Calculated properties

Calculations on CHC(O)O on Ir(211) with RPBE//rev-vdW-DF2 (remark: the same calculation in rev-vdW-DF2 missed its lab check) yield a formation energy (against CH4(g), H2O(g) and H2(g)) of 3.80 eV.

With HSE06-D3//r2SCAN+rVV10, we obtain for NH3 on H-terminated diamond(100)-(2×1), one H per dimer atom (coverage 0.99 per nm², intact) (remark: not checked against measurements) an adsorption energy (negative if bound) of -0.14 eV.